bare GaN(10-10), ordered monolayer of the thiol C12H26S (R-SH → RS* + H*, R = dodecyl, H* on a surface anion), 3.04 molecules per nm², 1 per cell by optB88-vdW on rev-vdW-DF2 geometries (remark: this kind of calculation missed its lab check; such changes were mostly too negative) => work function change upon coating (vacuum level shift, no band bending) -0.12 eV
monoclinic HfO2 (P21/c), Nb on Hf's site, charge -1, spin 1, about C1 symmetry, nucleus: Hf with 7 O at 2.06 to 2.25 Å, 3.38 Å from the atom with the most spin by HSE06 (remark: hardly checked against measurements for such a metal; the isotropic part lacks core polarization) => ¹⁷⁷Hf isotropic hyperfine parameter a_iso 3.32 MHz, ¹⁷⁷Hf anisotropic hyperfine parameter b (A∥ = a + 2b) 0.19 MHz
bare Ru(0001), bis(acetylacetonato)dicarbonylruthenium adsorbed on a full inhibitor layer of (dimethylamino)trimethylsilane (bound by SiMe3(NMe2) → SiC5H14N* + ½ H2; 1.9 per nm²), less one molecule per cell,, 1.57 nm² cell by optB88-vdW//r²SCAN+rVV10 (remark: not checked against measurements) => molecular adsorption energy, E(surface + molecule) − E(surface) − E(molecule) -2.31 eV
the aqueous cleavage of the Ti-O bond of TiF3-OTi(OH)3 (a cluster model of TiO2) by H3PO4, 3 further explicit waters, etchant at 1 mol/L, a path on which the metal first binds the new group by B3LYP-D4/C-PCM (remark: this method missed its lab check; the metal has fewer neighbors than in many solids, so may react far more easily than its film; the metal may hold too few waters; ωB97M-V's barriers on metals are below measured ones; forms with a further bridge, which can be much lower, were left out) => ΔG(lower → upper point) at T = 25 °C using the barrier-determining pair from ωB97M-V 42.1 kJ mol⁻¹
p(2×2)-reconstructed clean Si(100) with buckled dimers, one impact of a neutral 35 eV Ar atom, incident along the normal, aimed at a point 0.1 Å from the highest Si atom, on a line that passes 0.10 Å from Si at the top and 1.82 Å from Si 1.4 Å below the top, slab at 0 K, depths below the host's highest atom, negative above it by r²SCAN molecular dynamics (remark: one trajectory, not a mean) => change in potential energy ΔU at t = 1 fs 0.02 eV, change in potential energy ΔU at t = 6 fs 0.19 eV, change in potential energy ΔU at t = 11 fs 1.10 eV, change in potential energy ΔU at t = 16.2 fs 3.73 eV, change in potential energy ΔU at t = 22 fs 13.77 eV, change in potential energy ΔU at t = 42 fs 7.85 eV
β-Ga2O3 (C2/m) with H on 5.56% of the O sites (3.2×10²¹ cm⁻³), periodic array of neutral dopants, site beside 3 Ga (1 of them tetrahedral), at the undoped r2SCAN lattice, site symmetry m, no spin-orbit coupling by HSE06 on r²SCAN geometries (remark: not checked against measurements) => calculated EC − EV of the undoped host 4.151 eV
InGaZnO4 in the amorphous state, O atom (bonded to 2 In and 1 Ga; 3.65 Å from the defect) at interstitial H (charge +1; as a hydroxyl; nearest metals In at 2.3 Å, Ga at 2.4 Å, In at 2.5 Å, Ga at 2.6 Å and Ga at 2.9 Å) by HSE06 on r²SCAN geometries (remark: such values missed their lab check; a learned potential made the glass) => NQCC C_Q for ¹⁷O 4.36 MHz
β-silicon nitride, H_i-H_i pair, charge -1, spin 1/2, about Cs symmetry, nucleus: Si with 4 N at 1.71 to 1.73 Å, 3.13 Å from the atom with the most spin, mean of 2 alike by DD-PBE0 on HSE06 geometries (remark: this charge is never the stable one) => net spin within the atom's Voronoi cell 0.022 electrons
gas-phase ion-pair formation e⁻ + SnH3Ph → SnH3⁻ + Ph⁺ + e⁻ by ωB97M-V//ωB97X-D3(BJ) (remark: not checked against measurements) => reaction threshold energy from thermochemistry at 0 K 9.52 eV
carbon (C) (Fd-3m), Cl_C, charge -2, spin 1/2, about Cs symmetry, nucleus: Cl with 3 C at 1.73 to 2.06 Å, part of the defect, 2.06 Å from the atom with the most spin by PBEsol on HSE06 geometries (remark: the isotropic part lacks core polarization; in a test radical the isotropic part was over 25% off the all-electron value) => a_iso(³⁵Cl) 267 MHz, anisotropic HFCC b for ³⁵Cl (A∥ = a_iso + 2b) 33.6 MHz
Y3Cu4Ge4 (Immm), r2SCAN structure, axes a < b < c by PBEsol => Sharvin conductance per unit area through the (111) plane 0.284 ×10¹⁵ S/m²
gas-phase reaction PtHMe(cod) → Pt(cod) + CH4, cod: 1,5-cyclooctadiene by CCSD(T)//PBE0-D3(BJ) (remark: not checked against measurements) => ΔH_rxn at 298 K 158.9 kJ mol⁻¹
the C11b MoSi2(110) / 11.3 C atoms per nm² / C11b MoSi2(110) junction, listed from the bottom up, close-packed rows parallel by r²SCAN (remark: this method missed its lab check; an idealized interface; the parted faces rebuild; a lower structure may exist) => work of separation at the weakest cut 2.66 J/m²
gaseous Mo(O)H2, name: dihydridooxomolybdenum by CCSD(T)//ωB97X-D3(BJ) (remark: not checked against measurements; a ground state's spin is unsure; spin-contaminated) => EA (adiabatic) 1.37 eV, anion vertical detachment energy 1.35 eV
the aqueous cleavage of the Si-N bond of Si(NH2)3-N(SiH3)2 (a cluster model of silicon nitride) by F⁻ with NH4⁺, 3 further explicit waters, etchant at 1 mol/L, its parts already together, associative path by r²SCAN-D4/SMD//B3LYP-D4 (remark: this method missed its lab check; the change with temperature is unreliable; probably overstates the barrier, as another protonated group would leave first; ωB97M-V's Si-N barriers are far below those from measured etch rates) => log10 of the per-bond transition state theory rate in s⁻¹ at 80 °C with 1 M preformed etchant complex 3.3
HZO (HfZrO4) (Cmmm), Ge_Zr by DD-RSH-CAM => (0/+1) defect level above the top of the valence band 1.54 eV, (0/+1) defect level below the bottom of the conduction band 4.91 eV, (-2/0) defect level above the top of the valence band 4.82 eV, (-2/0) defect level below the bottom of the conduction band 1.63 eV